Within LDA+U, C14H8Fe2N6O4S4 in P-1 is found to have a largest spin moment on one atom of 3.044 μB.
Within DFT-LDA, Co5Fe3 in Cmmm (remark: without LO-TO splitting) is found to have a highest zone-center phonon of 329 cm⁻¹.